We ran PBEsol on CaTiO3 in the perovskite structure with 2 Y and 2 Al substituting for Ca and Ti, respectively, per 8 f.u. (one quasi-random cell, stress-free) (remark: not checked against measurements; the perovskite cell's tilts and polarity may come from its cation order) and found that its formation energy relative to 0.75 perovskite CaTiO3 + 0.25 perovskite YAlO3 is 37.5 meV per formula unit.

When an adlayer of atomic P on Si-terminated MnP-type RhSi(011) (axes b < a < c) (1.58 nm² cell) is calculated with rev-vdW-DF2 (remark: not checked against measurements; at best metastable in rev-vdW-DF2; lies above a mixture of thinner and denser layers in rev-vdW-DF2), the mean energy of formation per adsorbate from PH3(g) and H2(g) at 15.8 per nm² is -0.46 eV.

We ran r2SCAN on an interstitial O2 molecule in amorphous In-Ga oxide (In:Ga = 1:2) (charge 0, as a triplet O2 molecule, with O bonded to In at 2.48 Å, and O bonded to no metal) (remark: a learned potential made the glass) and found that its bond distance R_O–O is 1.228 Å, its highest harmonic LVM wavenumber of the defect in a rigid host is 1427 1/cm and its ⟨q_Bader⟩ of those O atoms is -0.10 e.

We ran r2SCAN+rVV10 on Nd-doped polar orthorhombic HfO2 (Pca2₁) with Nd on 18.8% of cation sites and charge-compensating vacancies on 4.69% of O sites (stress-free, one quasi-random Hf26Nd6O61 cell) (remark: not checked against measurements; the polar phase is strongly distorted) and found that its a-axis lattice parameter is 5.268 Å, its b is 5.118 Å and its c is 5.164 Å.

When the protonolysis channel of the gas-phase AlCl3 + CH3CH(CH3)OH reaction leading to Al(CH3CH(CH3)O)Cl2 + HCl is calculated with PBE0-D3(BJ)//ωB97X-D3(BJ), the ΔrH(298 K) is 16.0 kJ mol⁻¹.

We ran HSE06 on a La-for-Sn substitution in rutile SnO2 (with the pure elements as reservoirs) (remark: a lower state may be missing; a hybrid suits this metal reservoir poorly; not checked against measurements) and found that its midgap formation energy is -1.36 eV, its favoured charge state with the Fermi energy at the middle of the band gap is -1 e, its E_f(q = +1, EF = E_VBM) is -0.88 eV, its E_f(q = 0, EF = E_VBM) is -0.53 eV and its E_f(q = -1, EF = E_VBM) is 0.07 eV.

We ran r2SCAN ΔSCF on an O atom (neighbours Ga at 1.91 Å (which has 4 O), Zn at 2.09 Å (5 O), Zn at 2.12 Å (4 O), In at 2.17 Å (5 O); 2.63 Å from the defect) at an O vacancy holding one H (charge +1; as H on metal; the missing O was bonded to 2 In and 2 Zn; nearest metals In at 2.0 Å, Zn at 2.2 Å, Zn at 2.2 Å, In at 2.6 Å and Zn at 3.2 Å) in amorphous InGaZnO4 (remark: not checked against measurements; a learned potential made the glass; without the cell's charged background, about 0.2 eV higher per unit of positive charge) and found that its O 1s BE shift vs. mean O BE of the defect-free film is 0.45 eV.

We ran LAK on rocksalt YS in Fm-3m, no. 225 (remark: not checked against measurements) and found that its SF, summed over both spins is 30.6 Å⁻², its average Fermi velocity is 9.67 ×10⁵ m/s and its density of states at the Fermi level is 0.450 states/(eV atom).

We ran rev-vdW-DF2 with spin-orbit coupling on a 5-layer stack of WSe2 in AbA CaC BcB CaC AcA stacking (sites lettered from the bottom, anions in capitals) (remark: not checked against measurements) and found that its conduction-band minimum (CBM) located 0.56 of the way from Γ to K, measured from the upper-surface vacuum level is -4.139 eV, its share of the CBM partial charge density in layer 1 from the bottom is 6 %, its share of the CBM partial charge density in layer 2 from the bottom is 23 %, its share of the CBM partial charge density in layer 3 from the bottom is 43 %, its share of the CBM partial charge density in layer 4 from the bottom is 24 % and its share of the CBM partial charge density in layer 5 from the bottom is 4 %.

When H trapped at a vacancy of Si in NiSi in Pnma (H next to 3 Ni) is calculated with r2SCAN, the Bader charge on H is -0.23 e and the H Bader volume is 4.6 Å³.

When the reaction SiH3CH3* → CH3* + SiH3* on Ru(0001) is calculated with rev-vdW-DF2 (remark: this method missed its lab check; it probably has a faster way to split; only an estimate, as no saddle converged; a reactant or product has no intact minimum), the transition-state energy relative to the gas-phase reactant is -2.02 eV.

When Re on Zr's site in monoclinic ZrO2 in P21/c (net spin 1 μB at charge -2 and 0 μB at charge -3) is calculated with DD-r2SCAN (remark: one charge is never the lowest (negative U); the spin is unsure; such values missed their lab check), the Franck–Condon energy EFC in final charge state -2, from the ground-state geometry of initial charge state -3 is 1.03 eV and the Franck–Condon energy EFC in final charge state -3, from the ground-state geometry of initial charge state -2 is 1.14 eV.

When hexagonal close-packed Mg is calculated with RPBE (remark: not checked against measurements), the SF, summed over both spins is 31.6 Å⁻², the average Fermi velocity is 11.5 ×10⁵ m/s and the density of states at the Fermi level is 0.428 states/(eV atom).

When Mo-substitutional In in freestanding ML 2H-MoS2 is calculated with HSE06 (remark: a lower bound, as the guest's own compounds aren't counted; not checked against measurements), the E_f(q = 0), Mo-rich, μ_In = μ(solid In) is 5.67 eV and the E_f(q = 0), S-rich, μ_In = μ(solid In) is 2.74 eV.

We ran HSE06 on r2SCAN+rVV10 geometries on Zn/Nb co-substituted GaN in the layered hexagonal phase, kept flat, with cation-site fractions of 25% and 12.5%, respectively (stress-free, one quasi-random Ga30Zn12Nb6N48 cell) (remark: not checked against measurements) and found that its energy relative to the wurtzite-type (B4) structure is 280.1 meV per formula unit.

When the aqueous cleavage of the Si-N bond of Si(NHSiH3)(NH2)2-NH2 (a cluster model of silicon nitride) by water (helped by H3PO4) (3 further explicit waters, etchant at 1 mol/L, associative path) is calculated with ωB97M-V/C-PCM//B3LYP-D4 (remark: this method missed its lab check), the G(reactant complex) − G(separated reactants) at 25 °C is -4.9 kJ mol⁻¹, the ΔG‡(TS1) vs. separated reactants (Si–O formation, 25 °C) is 21.7 kJ mol⁻¹, the Gibbs energy change from the separated reactants to the first intermediate (adduct) at 25 °C is 2.3 kJ mol⁻¹, the relative free energy at 25 °C of the adduct formed as the second intermediate, with the sum of the isolated reactants set to zero is -41.3 kJ mol⁻¹, the TS3 free energy vs. free reactants (Si-N bond rupture, 25 °C) is -21.3 kJ mol⁻¹ and the ΔG(separated reactants → product complex) at 25 °C is -52.6 kJ mol⁻¹.